When Ge2SiN4 (I-42d) (-1% biaxial strain in the (001) plane) is calculated with DFT-PBEsol (remark: doubtful), the hole mass (harmonic mean over directions) is 1.400 m_e.
We ran DFT-r2SCAN on ZrTiSn₂O₆ (P4/mmm, No. 123) and found that its hole mass (harmonic mean over directions) is 0.387 m_e.